DFT results

DFT-r2SCAN predicts that tetragonal Ti₄GeSi [P4/mcc, tetragonal] has a density of states within about 0.4 eV of the Fermi level of 0.571 states/eV per atom.

PET-OMat-S (machine-learned potential) predicts that neutral antisite Zr on the Pd sublattice (ZrPd) in tetragonal Zr₂PtPdCu₂In₂ [P4̄m2, tetragonal] (32-atom cell, from the pure elements) has a formation energy of 2.9 eV.